DFT results

- alpha-quartz SiO2 [P3221], Sn on Si's site next to interstitial H, charge 0, spin 1/2, about C1 symmetry, nucleus: O with 1 Si at 1.59 Å and 1 Sn at 1.94 Å, 1.94 Å from the atom with the most spin: PBEsol on HSE06 geometries ¹⁷O isotropic hyperfine coupling constant -89.4 MHz, anisotropic part b of the ¹⁷O hyperfine interaction (A∥ = a_iso + 2b) -18.6 MHz, ¹⁷O C_Q -5.03 MHz, Voronoi spin population of the atom 0.119 electrons
- monoclinic HfO2 [P21/c, No. 14], interstitial Li atom, charge 0, spin 1/2, about C1 symmetry, nucleus: O with 4 Hf at 2.13 to 2.25 Å, 3.82 Å from the atom with the most spin: HSE06 (remark: this charge is never the stable one) ¹⁷O isotropic hyperfine coupling constant -3.02 MHz, anisotropic part b of the ¹⁷O hyperfine interaction (A∥ = a_iso + 2b) -3.62 MHz, ¹⁷O C_Q -0.81 MHz, nuclear quadrupole coupling asymmetry η 0.33, Voronoi spin population of the atom 0.046 electrons, N_p↑ − N_p↓ in the atom's PAW sphere 0.012 electrons
- alpha-Al2O3 [R-3c, No. 167], substitutional Ga on the Al site, charge -1, spin 1/2, about C3 symmetry, nucleus: O with 4 Al at 1.82 to 2.03 Å, 4.2 Å from the atom with the most spin, mean of 3 alike: PBEsol on HSE06 geometries (remark: this charge is never the stable one) ¹⁷O isotropic hyperfine coupling constant -14.5 MHz, anisotropic part b of the ¹⁷O hyperfine interaction (A∥ = a_iso + 2b) -0.66 MHz, Voronoi spin population of the atom 0.006 electrons
- indium gallium zinc oxide InGaZnO4 [P2/m, No. 10], substitutional P on the O site, Ga and Zn ordered in rows, charge 0, spin 1/2, on the O site with 2 Ga and 2 Zn at a mean 2.03 Å, about Cs symmetry, nucleus: O with 1 Ga at 1.90 Å and 3 In at 2.18 to 2.24 Å, 3.09 Å from the atom with the most spin, mean of 2 alike: PBEsol on HSE06 geometries (remark: this charge is never the stable one) ¹⁷O isotropic hyperfine coupling constant -11.0 MHz, anisotropic part b of the ¹⁷O hyperfine interaction (A∥ = a_iso + 2b) -3.56 MHz, ¹⁷O C_Q -1.61 MHz, Voronoi spin population of the atom 0.025 electrons